Computed values

r²SCAN run on C_O-H complex near the amorphous Al2O3/bixbyite In2O3(001) interface, in bixbyite In2O3, 2.5 Å from interface 1 (remark: one site in one model; the defect moves or rebonds away from this site; an unsure charge correction; the passivant doesn't stay bonded at the defect; includes a wider rearrangement of the stack; its depth differs with its charge; not checked against measurements) finished: binding energy with respect to free atomic hydrogen (positive if bound) for EF at the valence band edge of bixbyite-type In2O3 = 5.33 eV, H binding energy Eb (free-atom reference, positive if bound, EF at bixbyite In2O3 midgap) = 4.50 eV
r2SCAN molecular dynamics run on p(2×2) asymmetric-dimer model of clean Si(100), one impact of a neutral 25 eV Br atom, incidence: normal, impact parameters: 1.79 Å (first-layer Si) and 0.84 Å (Si, 1.4 Å deep), slab temperature: 0 K, depth origin: topmost host atom, positive downward (remark: one trajectory, not a mean) finished: slab kinetic energy at 41.1 fs = 2.81 eV, slab kinetic energy at 50.6 fs = 7.10 eV, slab kinetic energy at 166.2 fs = 6.18 eV, slab kinetic energy at 361.2 fs = 7.98 eV, slab kinetic energy at 511.2 fs = 6.25 eV, slab kinetic energy at 694.2 fs = 6.53 eV